DFT results

We ran PBE+D3(BJ) on the (110) face of cubic AlP (thickness t = 3.9 Å) and found that its surface energy is 1.00 J/m².

We ran DFT-PBE on the (101) face of φ-In2Ag (space group I4/mcm, #140) (thickness t = 11.1 Å) and found that its surface energy is 0.45 J/m².

When the (11-20) face of Cs2GeCS (space group P-6m2, #187) (thickness t = 7.1 Å) is calculated with PET-OMAD-S (machine-learned potential), the surface energy is -0.26 J/m².

We ran EAM (force field) on the (100) surface of Ni2Al5 (space group C2/m) (8.9 Å film) and found that its surface energy is 1.42 J/m².

We ran DFT-r2SCAN on the (010) face of Ni2Pt2Co (space group Imm2, #44) (thickness t = 7.2 Å) (remark: doubtful: it includes the strain energy of another functional's geometry) and found that its surface energy is 2.14 J/m².

We ran DFT-PBE on the (100) surface of SiGeN2O (space group P21) (4.8 Å film) and found that its surface energy is 1.54 J/m².

We ran DFT-PBEsol on the (11-20) face of NiRh2Fe (space group P-6m2, #187) (thickness t = 5.2 Å) (remark: doubtful) and found that its surface energy is 2.96 J/m².

When the (110) face of L21 SnTiRu2 (thickness t = 4.4 Å) is calculated with PET-OMAD-S (machine-learned potential), the surface energy is 2.00 J/m².

When the (11-20) face of V2ZrCN2 (space group P3m1, #156) (thickness t = 6.1 Å) is calculated with PW91 (remark: doubtful: it includes the strain energy of another functional's geometry), the surface energy is 2.21 J/m².

We ran DFT-PBEsol on the (100) face of Ru2SrAs2 (space group I4/mmm, #139) (thickness t = 8.3 Å) and found that its surface energy is 1.59 J/m².

When the (10-10) face of wurtzite CdS (space group P6_3mc, #186) (thickness t = 18.2 Å) is calculated with DFT-PBE, the surface energy is 0.32 J/m².

We ran PET-MAD-S 1.6 (machine-learned potential) on the (100) face of C54 TiGe2 (thickness t = 5.0 Å) and found that its surface energy is 1.53 J/m².

When the (010) face of TiSi (space group Cmmm, #65) (thickness t = 8.3 Å) is calculated with PET-OMAD-S (machine-learned potential), the surface energy is 1.27 J/m².

We ran SevenNet-0 (machine-learned potential) on the (110) face of vacancy-ordered double perovskite PtCs2Br6 (thickness t = 7.5 Å) and found that its surface energy is 0.07 J/m².

We ran DFT-PBE on the (010) surface of Mn3Pd2Au (space group Cmmm) (6.0 Å film) (remark: doubtful: it includes the strain energy of another functional's geometry) and found that its surface energy is 1.53 J/m².

We ran DFT (LDA) on the (100) face of MnP-type NiSi (space group Pnma, #62) (thickness t = 10.4 Å) (remark: doubtful: it includes the strain energy of another functional's geometry) and found that its surface energy is 2.55 J/m².